Simulation summary

## hydroxyl-covered monoclinic HfO2(001) with a bridging OH density of 7.6 × 10¹⁴ cm⁻², F atom (bonded to H, and to Hf of the surface; donating an H bond to O) of intact adsorbed HF, areal coverage of 0.95 per square nanometer
r²SCAN+rVV10 results
remark: at best metastable, as a reacted form is lower
F–H bond length: 1.01 Å
bond length between adsorbate F and surface Hf: 2.42 Å
H···O hydrogen-bond length (as donor): 1.50 Å
height h above the top non-H atom of the adsorbate-free slab: 0.7 Å